[sX-LDA] CdSr2O3 (space group Immm, no. 71): theoretical band gap = 3.02 eV
[HISS] (110) GaNi8Pt2 surface (space group C2/m, no. 12), film thickness 3.5 Å: theoretical band gap = 0.00 eV